Q: What does r2SCAN give for an isolated sheet of GeSSe (on the lattice of SnSSe) (remark: doubtful)?
A: The E_vac − E_CBM is 6.24 eV.